At the DFT-r2SCAN level, F on O's site next to F on O's site in alpha-Al2O3 (space group R-3c) (charge -2) (remark: the vacancy's electrons may be shared out unevenly) shows a net Bader charge of one aluminum atom located 2.6 Å from the centre of the defect of 2.52 e, a q_Bader(O) averaged over 4 atoms 3.2 Å from the defect center of -1.67 e, a net Bader charge of one aluminum atom located 3.2 Å from the centre of the defect of 2.52 e, a net Bader charge of one oxygen atom located 3.5 Å from the centre of the defect of -1.67 e, a net Bader charge of one aluminum atom located 3.7 Å from the centre of the defect of 1.28 e and a net Bader charge of one aluminum atom located 4.1 Å from the centre of the defect of 2.51 e.
At the r2SCAN on r2SCAN+rVV10 geometries level, a surface Al atom (bonded to 3 N, and to N of the adsorbate; level with the adsorbate-free surface's top heavy atom; one of 2 alike) beside intact adsorbed SiMe2(NMe2)2 on AlN(10-10) (clean surface) (surface concentration Γ = 1.08 nm⁻²) (remark: at best metastable, as a reacted form is lower) shows a ground-state QTAIM charge of Al of 2.39 e and a Bader charge of Al with the core hole (hole charge included) of 2.64 e.